Computed values

compound & system & theory & mean bond length d_av of Zn away from the domain wall [Å] & average length of the bonds formed by Zn at the domain boundary [Å] & ⟨d(Zn)⟩, saddle point of wall motion [Å] \\
\hline
180° wall between polar domains on the (10-10) plane of wurtzite ZnO & IDB* boundary on {10-10}, +4% equibiaxial strain ⊥ c & r2SCAN+rVV10 & 1.996 & 1.999 & 2.015 \\